Calculations on one Cl atom on free-standing monolayer 1H-MoS2 with two S vacancies, one in each face and as close as they can be with transition-state theory on rev-vdW-DF2 on r2SCAN+rVV10 geometries (remark: not checked against measurements; bonds of the sheet break open; rough, by a factor of ten or more; no tunnelling) yield a log10 of the rate of crossing the barrier through the sheet in s⁻¹ (from where it lands, 25 °C) of -42.8 and a log10 of the rate of crossing the barrier through the sheet in s⁻¹ (from where it lands, 400 °C) of -12.0.